BiCuSeTe in R-3m by LDA (remark: doubtful: it includes the strain energy of another functional's geometry) → formation energy -0.1 eV atom⁻¹
CsBaSrO$_6$I in R3 by PBEsol → formation energy -1.8 eV atom⁻¹
Pd$_6$Te$_3$Se in R3 by TM → formation energy -0.3 eV atom⁻¹
LuAuTe2 in R-3m by OFR2 → formation energy -0.8 eV atom⁻¹
BaBe$_2$As$_2$ in I4/mmm by HSE06 (remark: doubtful: it includes the strain energy of another functional's geometry) → formation energy -0.8 eV atom⁻¹
Y$_2$ScCu$_3$O$_6$ in C2/m by LDA (remark: doubtful: it includes the strain energy of another functional's geometry) → formation energy -2.7 eV atom⁻¹
GaAlBAs$_3$ in Imm2 by PBEsol+D3(BJ)-ATM → formation energy -0.1 eV atom⁻¹
Cs$_2$Pb$_2$STe$_2$ in C2/m by TPSS → formation energy -0.7 eV atom⁻¹
BAl$_6$N$_6$As in R3m by r2SCAN+SOC (remark: doubtful: it includes the strain energy of another functional's geometry) → formation energy -1.1 eV atom⁻¹
In$_3$Al$_2$NAs$_4$ in R3m by r2SCAN → formation energy -0.3 eV atom⁻¹
ZnSiN$_2$ (zinc silicon nitride) in R3m by PBEsol → formation energy -0.6 eV atom⁻¹
W$_5$TaN$_6$ in P3m1 by rMS-RPBEl → formation energy 0.1 eV atom⁻¹
ZnTe in P63mc by PBEsol → formation energy -0.4 eV atom⁻¹ [expt.: ZnTe (F-43m): formation enthalpy = -30 kcal/mol (298 K)]
Ni5Sn in Cmmm by r2SCAN+rVV10 → formation energy -0.1 eV atom⁻¹
Pt2Mo-type MoNi2 in Immm by WC (remark: doubtful: it includes the strain energy of another functional's geometry) → formation energy -0.1 eV atom⁻¹
Fe$_3$PbSn$_2$ in P6/mmm by optPBE-vdW (remark: not the ground state) → formation energy 0.1 eV atom⁻¹